DFT results

Ni2Al3 [P-3m1, no. 164], Mg diffusion by exchange with a vacancy, initial configuration Mg on Ni site plus V(Ni), ground-state pair has Mg shifted to the Al site by optB86b-vdW on r2SCAN geometries (remark: not checked against measurements; the host rearranges differently round the pair and the lone vacancy) -> solute-vacancy binding energy (positive if they attract) 0.44 eV
cobalt disilicide [Fm-3m, no. 225], diffusion of interstitial Pd by r2SCAN meta-GGA (remark: a structure wasn't relaxed in its final electronic state) -> Bader charge of Pd (at the transition state) -1.07 e, magnetic moment of Pd (at the transition state) 0 μB, relaxation volume (at the transition state) 20.0 Å³, shortest Pd-Si distance (at the transition state) 2.29 Å, shortest Pd-Co distance (at the transition state) 2.71 Å